When monoclinic C4HfNbTaW in Cm (uniaxial strain ε = -1.5% along [001]) is calculated with SCAN+rVV10, the DOS within ~0.2 eV of EF is 0.295 states/eV per atom. We ran r2SCAN on monoclinic Ga3MgSr2 in Cm and found that its DOS within ~0.2 eV of EF is 0.371 states/eV per atom. We ran r2SCAN on orthorhombic ordered Mg1.5Zn0.5Au in Cmmm (uniaxial strain ε = -3% along [010]) (remark: doubtful: the k-mesh, or the interpolation on it, may be too coarse) and found that its DOS within ~0.2 eV of EF is 0.252 states/eV per atom. We ran WC on CdGa2 in I4/mmm (on the lattice of InGa2) and found that its DOS within ~0.2 eV of EF is 0.400 states/eV per atom and its Fermi velocity averaged over the Fermi surface is 11.66 10⁵ m/s. When YUBi2 in P4/mmm is calculated with HSEsol, the DOS within ~0.2 eV of EF is 0.571 states/eV per atom, the spin polarization P close to the Fermi level is 69.56 % and the highest spin magnetic moment among all atomic sites is 2.467 Bohr magnetons. We ran OFR2 on BaPdSn2 in Cmcm and found that its DOS within ~0.2 eV of EF is 0.522 states/eV per atom. We ran r2SCAN on HfTiRuFe in P4mm and found that its DOS within ~0.2 eV of EF is 0.242 states/eV per atom. We ran LDA (VWN) on trigonal Au3CuIn2 in P3m1 and found that its DOS within ~0.2 eV of EF is 0.332 states/eV per atom.